PBEsol predicts that a (001)-oriented surface of marrite (AgPbAsS3) (10.8 Å film) has a surface energy of 0.26 J/m².
HSE06 gives a neutral C interstitial in Pt3Au2 (P-3m1) (35-atom cell) a density of states within about 0.4 eV of the Fermi level of 0.512 states/eV per atom.